| compound | symmetry | method | result |
|---|---|---|---|
| In2 Ni9 Sm1 | No. 127 | r²SCAN | net moment without 4f moments 0.00 μB per formula unit |
| PmOCl | No. 129 | r²SCAN | electrons per atom (filled shells, Pm 5d) 1.2; band centre from the valence band top (filled shells, Pm 5d) -2.03 eV; electrons per atom (filled shells, O 2p) 4.8; band centre from the valence band top (filled shells, O 2p) -1.21 eV; electrons per atom (filled shells, Cl 3p) 5.5; band centre from the valence band top (filled shells, Cl 3p) -1.98 eV |
| C22H27Cl2NPb | C2 | r²SCAN+rVV10 | hole mass (at 21° from [101]) 6.3 m_e; hole mass (along b) 9.7 m_e; hole mass (at 5° from [10−1]) 9.8 m_e |
| CaBi$_{2}$ | No. 63 | r²SCAN+rVV10 | energy of formation -0.64 eV/atom |